DFT results

rev-vdW-DF2 gives the band of the bend of OH bonded to Si (the highest in wavenumber of 3 such; one mode per cell) at the reacting site before the step Zr-O-H* + HfCl4 → Zr-O-HfCl3* + HCl (earlier: ZrCl4 binds at O-H and loses Cl as HCl, then H2O replaces the grafted group's Cl with OH, releasing HCl (three times)) on α-cristobalite SiO2(101) with 4.9 single silanols per nm² (1.6 nm² cell) (remark: such values missed their lab check in r2SCAN+rVV10) a harmonic normal-mode frequency of 1074 cm⁻¹. rev-vdW-DF2 gives the band of the antisymmetric N-H stretch of NH2 bonded to Si (the higher in wavenumber of 2 such; one mode per cell) at the reacting site before the step N-H* + HfCl4 → N-HfCl3* + HCl on amorphous Si₃N₄ slab bearing 4.3 NH₂ and 4.3 NH per square nanometer of surface (computational cell 1.2 nm² in area) (remark: such values missed their lab check in r2SCAN+rVV10; one small patch, and a learned potential made the glass) a harmonic normal-mode frequency of 3500 cm⁻¹. r²SCAN+rVV10 gives the band of the O-H stretch of hydrogen-bonded OH bonded to two Al (the lower in wavenumber of 2 such; one mode per cell) at the reacting site before the step O-H* + HfCl4 → O-HfCl3* + HCl on a-Al₂O₃ surface at a coverage of 7.2 OH/nm² (computational cell 1.1 nm² in area) (remark: such values missed their lab check in r2SCAN+rVV10; one small patch, and a learned potential made the glass; other bonds also changed, which the equation doesn't show) a harmonic normal-mode frequency of 3431 cm⁻¹ and a harmonic wavenumber after deuteration (H → D) of 2502 cm⁻¹. HSE06 at r²SCAN's lattice predicts that a F_O-Si_Hf pair in HfO₂ (space group Pca2₁) (charge +1, at a 3-fold site of O, C1 symmetry, local vibrational mode: the 3rd highest of 3, mostly of atoms other than the defect's Si and F) (remark: its lab check passed, but had no case like this) has a mode frequency (harmonic) of 857 cm⁻¹. rev-vdW-DF2 gives the band of the umbrella of CH3 bonded to Ga (mixed with the umbrella of CH3 bonded to two Zn; one mode per cell) at the reacting site after the step AlMe2* → AlMe* + Me* (earlier: AlMe3 monomer dissociates at its bond to Me) on uncovered amorphous InGaZnO₄ (computational cell 1.2 nm² in area) (remark: such values missed their lab check in r2SCAN+rVV10; one small patch, and a learned potential made the glass; the product may have lower forms) a harmonic normal-mode frequency of 1191 cm⁻¹. r²SCAN+rVV10 gives the band of the rock of CH2 bonded to C and N (mixed with the rock of CH3 bonded to C; 6 modes per cell) at the reacting site after the step Si-H* + Hf(NEt2)4 → Si-Hf(NEt2)3* + HNEt2 on H-passivated Si(100)-2×1 surface made up of H–Si–Si–H dimers (computational cell 1.2 nm² in area) (remark: the product may have lower forms) an intensity-weighted band centre (harmonic) of 790 cm⁻¹ and a harmonic wavenumber after deuteration (H → D) of 589 cm⁻¹. rev-vdW-DF2 predicts that the band of the bend of SiH bonded to three C (mixed with the Si-C stretch of C bonded to four Si; the highest in wavenumber of 3 such; one mode per cell) at the reacting site after the step SiH4(g) → SiH3* + H* (at two bonded surface atoms (bare Si and bare C)) on 4H-SiC(112̄0) surface with all other sites capped by H (computational cell 1.1 nm² in area) (remark: the product may have lower forms) has a harmonic normal-mode frequency of 880 cm⁻¹. r²SCAN+rVV10 gives the band of the antisymmetric N-C stretch of CH bonded to two C and N (mixed with the rock of CH3 bonded to C; one mode per cell) at the reacting site after the step SiH3(NiPr2) → SiH3* + NiPr2* on clean Ru(0001) (computational cell 1.0 nm² in area) (remark: such values missed their lab check in r2SCAN+rVV10; the product may have lower forms) a harmonic normal-mode frequency of 967 cm⁻¹ and a harmonic wavenumber after deuteration (H → D) of 793 cm⁻¹.